First-principles data

compound	symmetry	theory	result	lab value
VAg20Au15	Pmm2	r²SCAN	mass density 13.74 g/cc; formation energy with respect to competing phases 35 meV/atom; cohesion energy 3.19 eV per atom; D(E_F) 0.25 per eV per atom	-
orthorhombic Sr2Cu3Ge5	Ibam	r²SCAN	mass density 6.36 g/cc; formation energy with respect to competing phases 35 meV/atom; cohesion energy 3.82 eV per atom; D(E_F) 0.27 per eV per atom	-
orthorhombic Mo3Cr13	Amm2	r²SCAN	mass density 7.42 g/cc; formation energy with respect to competing phases 85 meV/atom; cohesion energy 3.80 eV per atom; D(E_F) 0.19 per eV per atom	-
β-MnO2	-	r²SCAN	mass density 5.25 g/cc; formation energy with respect to competing phases -98 meV/atom; cohesion energy 4.98 eV per atom	density = 5 g/cm³ (pyrolusite), cohesive energy = 4.4716 eV per atom (tetragonal, 0 K)
monoclinic Ti3SnO8	P2	r²SCAN+rVV10	mass density 5.11 g/cc; formation energy with respect to competing phases 16 meV/atom; cohesion energy 6.42 eV per atom	-
CaNi2Cu3	P6/mmm	r²SCAN	mass density 6.88 g/cc; formation energy with respect to competing phases 25 meV/atom; cohesion energy 3.92 eV per atom; D(E_F) 0.45 per eV per atom	-
orthorhombic K2O2	Cmce	r²SCAN	mass density 2.44 g/cc; formation energy with respect to competing phases -92 meV/atom; cohesion energy 3.02 eV per atom	density = 2.4 g/cm³
2H-LiNbS2	-	r²SCAN	mass density 4.29 g/cc; formation energy with respect to competing phases -61 meV/atom; cohesion energy 4.98 eV per atom	-
CsK3Li12Si4O16	I4/m	r²SCAN	mass density 2.91 g/cc; cohesion energy 4.88 eV per atom	-
wurtzite InP	P63mc	r²SCAN	mass density 4.70 g/cc; formation energy with respect to competing phases -275 meV/atom; cohesion energy 3.27 eV per atom	InP (F-43m): cohesive energy = 3.48 eV per atom; InP (cubic -43m, F-43m): density = 4787 kg/m³
orthorhombic BaSi2	Pnma	r²SCAN+rVV10	mass density 3.70 g/cc; formation energy with respect to competing phases -20 meV/atom; cohesion energy 4.42 eV per atom	density = 3.68 g/cm³ (orthorhombic BaSi2 type)
Cs2AlHF4	P4/mmm	r²SCAN	mass density 3.71 g/cc; formation energy with respect to competing phases 34 meV/atom; cohesion energy 4.20 eV per atom	-